[HSE06 hybrid DFT] wurtzite BAs [P6_3mc]: calculated smallest direct gap = 2.984 eV; vs lab value: BAs (F-43m): smallest direct gap = 4.12 eV (298 K, ellipsometry)